{"compound": "Cs₄IO₅", "space_group": "I4, No. 79", "method": "r2SCAN+rVV10", "E_form [eV per atom]": -1.3}
{"compound": "Np₂CeBa₃O₉", "space_group": "P-3m1, No. 164", "method": "r2SCAN meta-GGA", "E_form [eV per atom]": -3.4}
{"compound": "TlCuSbS3", "space_group": "Cmcm", "method": "r2SCAN meta-GGA", "E_form [eV per atom]": -0.3}
{"compound": "In₆TiZr₅", "space_group": "Immm, No. 71", "method": "r2SCAN meta-GGA", "E_form [eV per atom]": -0.4}
{"compound": "BaZnTeO₃Cl₂", "space_group": "Pnma, No. 62", "method": "r2SCAN meta-GGA", "E_form [eV per atom]": -1.9}
{"compound": "VO₂", "space_group": "C2/m, No. 12", "method": "r2SCAN+U", "E_form [eV per atom]": -2.4, "expt.": "V2O4 (α, P21/c): formation enthalpy = -341.1 kcal/mol (298 K)"}
{"compound": "LuK₃P₂", "space_group": "Ibam, No. 72", "method": "r2SCAN+rVV10", "E_form [eV per atom]": -0.8}
{"compound": "AuSrBaP", "space_group": "F-43m, No. 216", "method": "r2SCAN+rVV10", "E_form [eV per atom]": -1.0}
{"compound": "BaLaTcN4", "space_group": "P21/m", "method": "r2SCAN meta-GGA", "E_form [eV per atom]": -1.0}
{"compound": "ordered Zn₇Ga₀.₅Al₀.₅", "space_group": "P4/mmm, No. 123", "method": "r2SCAN meta-GGA", "E_form [eV per atom]": 0.0}
{"compound": "Ba3La3ScSe8", "space_group": "R-3m", "method": "r2SCAN+rVV10", "E_form [eV per atom]": -2.2}
{"compound": "UHgCa₂S₆", "space_group": "R3, No. 146", "method": "r2SCAN+rVV10", "E_form [eV per atom]": -1.5}